Compound	Theory	Remark	Log10 of the rate constant in cm³ molecule⁻¹ s⁻¹ (100 °C, high-pressure limit)	Log10 of the rate constant in cm³ molecule⁻¹ s⁻¹ (200 °C, high-pressure limit)	Log10 of the rate constant in cm³ molecule⁻¹ s⁻¹ (300 °C, high-pressure limit)	Log10 of the rate constant in cm³ molecule⁻¹ s⁻¹ (400 °C, high-pressure limit)
Ga(C2H5)3 + CH3OH → Ga(C2H5)2(CH3O) + C2H6 (gas-phase protonolysis)	transition-state theory with Eckart tunneling on r2SCAN-D4//ωB97X-D3(BJ)	the same calculation in ωB97M-V missed its lab check on rates	-16.4	-16.1	-15.8	-15.5